DFT results

## GdOF in R-3m
r2SCAN results
shear elastic modulus: 65 GPa
E-modulus: 169 GPa

## CsCl-type CuBe
r2SCAN results
spin polarization P of the electric current (P < 0 for minority spin): 0.00 %
ωp,min over all directions: 9.73 eV
maximum plasma frequency over all directions: 9.73 eV
ρλ figure of merit: 6.3 10⁻¹⁶ Ω m²
resistivity–mean free path product along the most favorable axis: 6.3 10⁻¹⁶ Ω m²
ρ0λ along the worst transport axis: 6.3 10⁻¹⁶ Ω m²

## Sr2ZnMoO6 in P21/c
r2SCAN results
enthalpy of formation: -2.60 eV atom⁻¹

## Bi14MoO24 in P1, Li in an interstitial position
the study of a defect (r2SCAN, against HSE06's band edges, with one trapped carrier's self-interaction removed) results
defect formation energy at mid-gap under the most favorable growth conditions: 0.39 eV
energy to form the interstitial from its elemental reservoir at a mid-gap Fermi level: -1.96 eV

## hexagonal GeSb2Te4
r2SCAN+U+rVV10 results
enthalpy of formation: -0.10 eV atom⁻¹
experiment: formation enthalpy -79.14 kJ/mol, or -0.1172 eV/atom (layered tetradymite-like, 298 K, silver-saturated, extrapolated from 455-505 K, EMF of galvanic cells)

## RhSbTe in P213, Te-on-Sb antisite defect
a hydrogen-like model (on r2SCAN+rVV10's band mass) results
remark: a hydrogen-like estimate
HSE06 donor charge transition level below the conduction band minimum: 0.03 eV
deepest defect level from the nearest band edge (HSE06): 0.03 eV

## CdZn2Se3 in Cc
HSE06 results
theoretical minimum direct energy gap: 2.02 eV
theoretical energy gap including spin-orbit interaction: 1.89 eV

## VMoO2 in R-3m, neutral O vacancy defect, O-rich conditions
r2SCAN results
defect formation enthalpy ΔHf: 2.43 eV

## TbSnO3Cl in C2/m
the study of doping limits (r2SCAN, against HSE06's band edges) results
n-type Fermi-level pinning position below the conduction band edge: 0.50 eV
p-type doping limit relative to the valence band maximum: 1.24 eV

## Ti3Mn2Rh in P4/mmm, (100) slab
r2SCAN results
surface energy per unit area: 2.14 J/m²

## NaCl-type NdTe
r2SCAN results
crystal density: 7.02 g/cm³
energy relative to competing phases: -55 meV/atom
electronic DOS g(EF): 0.56 per eV per atom
experiment: density 7.4 g/cm³ (cubic, theoretical density)

## L12 CoPt3
r2SCAN results
shear elastic modulus: 97 GPa
E-modulus: 257 GPa

## Cu2CoB2O6 in P21/c
r2SCAN+U results
crystal density: 4.59 g/cm³
energy relative to competing phases: 47 meV/atom

## monoclinic LaTaO4
r2SCAN results
magnetization M: 0.00 μ_B/atom

## Ba2MnRuO6 in C2/m, neutral O vacancy defect, O-rich conditions
r2SCAN results
defect formation enthalpy ΔHf: 3.01 eV

## Y7TaPd40Sn8 in I4/mmm
r2SCAN results
shear elastic modulus: 52 GPa
E-modulus: 138 GPa